Calculated properties

Task: estimate the HSEsol result for a neutral Ni vacancy in Na2NiO2 (sodium nickel oxide) (space group Immm) (35-atom supercell) (remark: doubtful).
Answer: calculated width of the largest electronic gap close to E_F 1.582 eV

Q: What does r2SCAN0 give for Al4PAs3 (space group R3m)?
A: The calculated width of the largest electronic gap close to E_F is 2.958 eV and the calculated energy of the lowest unoccupied state relative to the highest occupied state is 2.958 eV.